First-principles data

KCuWN2 (P-4m2)
functional: WC
remark: doubtful: it includes the strain energy of another functional's geometry
heat of formation: 0.08 eV/atom

W₃MoO₁₂ (Pmm2)
functional: DFT (LDA)
remark: doubtful: it includes the strain energy of another functional's geometry
heat of formation: -2.53 eV/atom

W₂MoO₉ (Cmmm)
functional: revTPSS
remark: doubtful: it includes the strain energy of another functional's geometry
heat of formation: -1.87 eV/atom

MgCd₂Zn₂O₅ (R3m)
functional: optB88-vdW
remark: doubtful: it includes the strain energy of another functional's geometry
heat of formation: -1.68 eV/atom

Zr₄C₃N (R3̄m)
functional: DFT (PBE)
heat of formation: -1.17 eV/atom

ZrMoCS (P6̄m2)
functional: DFT (PBE)
heat of formation: -0.81 eV/atom

Pd₃Bi₂AlI₂ (I4̄m2)
functional: DFT (PBE)
remark: doubtful: it includes the strain energy of another functional's geometry
heat of formation: -0.28 eV/atom

MoH (P4₂/mmc)
functional: revTPSS
remark: doubtful: it includes the strain energy of another functional's geometry
heat of formation: 0.24 eV/atom

Ge3Si3N8 (P-6)
functional: DFT (PBE)
remark: doubtful: it includes the strain energy of another functional's geometry
heat of formation: -0.55 eV/atom

SrAu₂O₄ (I4₁/a)
functional: DFT (LDA)
heat of formation: -1.41 eV/atom

MoAg (R3̄m)
functional: PW91
heat of formation: 0.51 eV/atom

TiTaCo₆ (P4/mmm)
functional: PET-OMat-S (machine-learned potential)
heat of formation: -0.25 eV/atom

Rb₂PtC₂ (P3̄m1)
functional: MACE-MPA-0 (machine-learned potential)
heat of formation: -0.13 eV/atom

GdGa₂AlO₆ (Cm)
functional: DFT (PBEsol)
heat of formation: -2.55 eV/atom

B₂NP (P6̄m2)
functional: DFT (PBEsol)
remark: doubtful: it includes the strain energy of another functional's geometry
heat of formation: 0.14 eV/atom

Ge₂Si₅C₅ (Cm)
functional: DFT (r2SCAN)
heat of formation: 0.57 eV/atom

NiCu₃ (Pmm2)
functional: rSCAN
remark: doubtful: it includes the strain energy of another functional's geometry
heat of formation: 0.03 eV/atom

Li₃Ru₃PdO₈ (R3̄m)
functional: SCAN
remark: doubtful: it includes the strain energy of another functional's geometry
heat of formation: -1.27 eV/atom

Pb₂Hg₂S₃Se (P3m1)
functional: rev-vdW-DF2
remark: doubtful: it includes the strain energy of another functional's geometry
heat of formation: -0.29 eV/atom

Zr₃MoTi₄Si₈ (Pmm2)
functional: DFT (PBEsol)
remark: doubtful: it includes the strain energy of another functional's geometry
heat of formation: -0.53 eV/atom

Na2NbSbO6 (R-3)
functional: DFT (PBE)
heat of formation: -2.06 eV/atom

Pt₅SnSi (P4/mmm)
functional: DFT (LDA)
heat of formation: -0.56 eV/atom

W2PtReS8 (P3m1)
functional: r2SCAN+D3(BJ)
remark: doubtful: it includes the strain energy of another functional's geometry
heat of formation: -0.53 eV/atom

nitratine (NaNO₃) (R3̄c)
functional: DFT (PBE)
heat of formation: -1.02 eV/atom
measured: formation enthalpy -467.9 kJ/mol (298 K)